DD-PBE0 on HSE06 geometries predicts that Y on Al's site next to Y on Al's site in alpha-Al2O3 (R-3c) (charge +1, spin 1/2, about C1 symmetry, nucleus: Al with 6 O at 1.85 to 1.97 Å, 1.88 Å from the atom with the most spin) has an e²qQ/h of ²⁷Al of 1.64 MHz and a Voronoi atomic spin population ρ of -0.006 electrons. r²SCAN on HSE06 geometries gives Ga on Al's site next to interstitial N in wurtzite AlN (P63mc) (charge +2, spin 1/2, about C1 symmetry, nucleus: Al with 4 N at 1.83 to 1.95 Å, 2.79 Å from the atom with the most spin) an e²qQ/h of ²⁷Al of 17.2 MHz and a Voronoi atomic spin population ρ of 0.034 electrons.